Calculated properties

| crystal | space group | theory | result |
|---|---|---|---|
| Li3CoH6 | C2/m | r2SCAN | mean atomic volume 7.1 Å^3/atom |
| NiCr3(PO4)6 | P1 | HSE06 | calculated electronic band gap 0.64 eV |
| Li3MnTeO6 | C2 | HSE06 | calculated minimum vertical gap between the valence and conduction bands 3.60 eV; calculated energy gap including spin-orbit interaction 3.58 eV |
| Y2Sc2Ge2C | I4/mmm | r2SCAN | mean Bader atomic volume of yttrium 17.1 Å³; mean Bader atomic volume of scandium 10.7 Å³; mean Bader atomic volume of germanium 36.7 Å³; mean Bader atomic volume of carbon 16.3 Å³ |
| BaPdScS3 | Cmcm | r2SCAN | K0 64 GPa |
| L21 MgNi2Sn | - | r2SCAN | formation energy from the elements -0.23 eV atom⁻¹ |
| Ba2Ag7In | P-4m2 | r2SCAN | magnitude of CQ(In) 136 MHz; In NQR frequency ν_NQR (highest line) 22.6 MHz |
| Cs3GdP2S8 | P21 | r2SCAN+rVV10 | Gd local moment 6.98 μB |
| Sr2Fe2OS2F2 | I4/mmm | r2SCAN shifted to the HSE06 gap | ordinary-ray index of refraction at a wavelength of 589 nm 2.22; refractive index for 589 nm light polarised parallel to the c-axis 1.99 |
| Na2MnCr2Se6 | C2/m | r2SCAN | saturation magnetisation μ_0M_s 0.43 T |
| LaYInAl | P4mm | r2SCAN | imaginary part of the interband dielectric function at 3 eV 11; imaginary part of the interband dielectric function at 5 eV 4.4 |
| Ca2ScAlSe5 | Cmc21 | r2SCAN | valence-band separation Ev1 − Ev2 0.01 eV |